First-principles data

Q: What does rev-vdW-DF2 on r²SCAN+rVV10 geometries give for the reaction Si-O + NH3 → Si-NH2 + H-O of one molecule with one Si-O bond in amorphous SiO2 of ordinary density, built by bond switching (at one 1.61 Å bond picked as typical, with the attacked Si bonded to 4 O, and the leaving O to 2 Si at an angle of 146° to the bond) (remark: barely checked against measurements; the glass is a bond-switching model; probably about 0.2 eV too low, to judge by coupled cluster on molecules)?
A: The reaction barrier measured from the free molecule and the empty glass is 1.83 eV.

Q: What does RPBE//rev-vdW-DF2 give for the splitting of surface-bound BOC(CH3)(CHC(CH3)(O)) into surface-bound acac and one B adatom on the (110) face of Mo (acac: acetylacetonate)?
A: The activation energy from the adsorbed reactant is 1.13 eV.